Simulation summary

r2SCAN gives Zr3SiO8 in I-42m (remark: signs depend on the cell's orientation) a piezoelectric stress coefficient (e14) of 2.79 C/m² and a piezoelectric stress coefficient (e36) of 1.23 C/m².
r2SCAN gives zircon-type LuVO₄ in I4₁/amd a specific heat at 300 K of 0.385 J/(g K).